DFT results

Calculations on KZn4As2P (space group P4/mmm) with r²SCAN yield a magnetization M of 0.00 μ_B/atom.

With r2SCAN+U, we obtain for Cs5NiO4 (space group P21/c) (remark: the magnetic order is undecided) a magnetization M of 0.30 μ_B/atom.

With Boltzmann equation in r2SCAN+rVV10, we obtain for Cd2HgMg4Sb16Zn (space group P1) a r2SCAN BTE coherent share of κ_lat at 300 K of 4.03 %, a lattice thermal conductivity anisotropy ratio κ_max/κ_min at 300 K (BTE, r2SCAN) of 1.53, a minimum principal component of κ_ph(300 K) from the BTE at the r²SCAN level of 1.78 W/(m K), a mean phonon Γ/ω at 300 K (r2SCAN BTE) of 1.47 % and a κ_l,avg (300 K, phonon BTE, r2SCAN) of 2.11 W/(m K).

With BSE on r2SCAN, we obtain for F22Hf4K8O2 (space group P-1) (element: O) a Bethe-Salpeter exciton binding energy E_b of the first O 1s absorption peak of 6.6 eV and a linear dichroism in O K-edge XAS of 17.96 Mb.

With r²SCAN, we obtain for MoV2 (space group P-3m1) an electrical resistivity due to phonon scattering at 300 K in the direction of highest conductivity, calculated with r²SCAN of 16.57 μΩ-cm, a resistivity anisotropy ρ_max/ρ_min (r2SCAN) of 1.18, a ρ_ph(77 K) from Ziman's formula with r2SCAN of 1.72 μΩ-cm, a phonon-limited temperature coefficient of resistivity α (r2SCAN, 300 K) of 0.390 % per K, a τ_Drude (300 K, r2SCAN) of 8.2 fs and a Drude plasma frequency calculated with r2SCAN of 5.85 eV.

Calculations on gamma-In2Se3 (temperature: 300) with r2SCAN+rVV10 yield a largest principal value of the r2SCAN BTE lattice thermal conductivity tensor at 300 K of 1.27 W/(m K), a Tr(κ_L)/3 of the isotopically pure material at 300 K (BTE, r2SCAN functional) of 1.26 W/(m K), a Γ_4ph/Γ_total of heat-carrying phonons at 300 K (r2SCAN, BTE) of 8.0 %, a Λ at κ_cum/κ_L = 0.5 (r2SCAN phonon BTE, 300 K) of 56.6 nm, a κ_lat along the a axis at 300 K from the phonon Boltzmann equation in r2SCAN of 1.27 W/(m K) and a component of the lattice thermal conductivity tensor along b at 300 K (DFT-r2SCAN, BTE) of 1.27 W/(m K). In experiments on In2Se3 (β, R-3m), the thermal conductivity is 60 W/(m K) (in the basal plane, 35 nm thick layer, micro-Raman with FEA).

Calculations on BO4V (space group P3) with r2SCAN+U yield a calculated minimum direct energy gap of 3.83 eV.

Calculations on In2P3N7 (space group P-421m) with r²SCAN yield a theoretical density of 5.36 g cm⁻³, an energy above the lowest-energy combination of other phases of 25 meV per atom and a cohesive energy of 4.46 eV/atom.

With r²SCAN, we obtain for B3Re (space group P63/mmc) a heat of formation of -0.01 eV/atom.

With r²SCAN, we obtain for CoCu5Ga2S8 (space group I-4m2) a maximum atomic magnetic moment μ_max of 2.26 Bohr magnetons, a saturation magnetic polarisation J_s of 0.00 T, a magnitude of the spin polarization at the Fermi level of 0.00 % and a lowest energy among non-FM spin configurations, referenced to FM of -19 meV per magnetic atom.

Calculations on O10Sn3Ti2 (space group Pca21) with r²SCAN yield a heat of formation of -2.43 eV/atom.

Calculations on ISbZn2 (space group I-42d) with HSE06 yield a calculated minimum direct energy gap of 2.06 eV and a calculated band gap including spin-orbit coupling of 1.80 eV.

With r²SCAN, we obtain for beta-BMn(210) a surface energy per unit area of 2.48 J m⁻².

With r²SCAN, we obtain for Cu37Ga9Si6 (space group R3m) a theoretical density of 8.27 g cm⁻³ and an energy above the lowest-energy combination of other phases of 30 meV per atom.

With r2SCAN's bands fitted to HSE06's (with spin-orbit coupling), we obtain for KGeSb (space group R3m) (temperature: 300, bands: hse06, carriers: electrons, doping: 19) an input bandgap (HSE06+SOC) of 0.74 eV.

With r²SCAN, we obtain for AsBCd2F4 (space group I-42d) a clamped-ion permittivity ε_∞ computed with the r2SCAN functional of 3.61.